Computed values

Ni2Pd6Zn in Fmmm; r²SCAN; on-site magnetic moment m_Ni: 1.03 Bohr magnetons
La2NiMnO6 in Fm-3m; r²SCAN+U; on-site magnetic moment m_Ni: 1.61 Bohr magnetons; on-site magnetic moment m_Mn: 2.72 Bohr magnetons; vs experiment: La2NiMnO6 (double perovskite): ordered moment = 1.9 μB (ceramic, for Ni, neutron diffraction), ordered moment = 3 μB (ceramic, for Mn, neutron diffraction)
LiCuNiF6 in P4_2nm; r²SCAN+U; on-site magnetic moment m_Cu: 1.19 Bohr magnetons; on-site magnetic moment m_Ni: -1.67 Bohr magnetons
Fe6Ni5Pt in Cmmm; r²SCAN; on-site magnetic moment m_Pt: 0.35 Bohr magnetons
Hf2CoCu in P4/mmm; r²SCAN; on-site magnetic moment m_Hf: -0.22 Bohr magnetons; on-site magnetic moment m_Co: 1.49 Bohr magnetons; on-site magnetic moment m_Cu: -0.08 Bohr magnetons
Na2PaHfTe4 in P2/m; r²SCAN+rVV10; on-site magnetic moment m_Pa: 1.35 Bohr magnetons; on-site magnetic moment m_Hf: 0.44 Bohr magnetons
FeAuSb6 in C2/m; r²SCAN+rVV10; on-site magnetic moment m_Fe: 0.74 Bohr magnetons; on-site magnetic moment m_Au: 0.04 Bohr magnetons
Eu2IrH6 in Fm-3m; r²SCAN; on-site magnetic moment m_Eu: 6.80 Bohr magnetons
PdPt4 in Immm; r²SCAN; on-site magnetic moment m_Pd: 0.22 Bohr magnetons
Ag5CuCl8 in I-4; r²SCAN+rVV10; on-site magnetic moment m_Cu: 0.53 Bohr magnetons
Ba2CaNpO6 in P21/c; r²SCAN; on-site magnetic moment m_Np: 1.01 Bohr magnetons
AmMoO4 in C2/c; r²SCAN+U; on-site magnetic moment m_Am: 5.47 Bohr magnetons; on-site magnetic moment m_Mo: 0.55 Bohr magnetons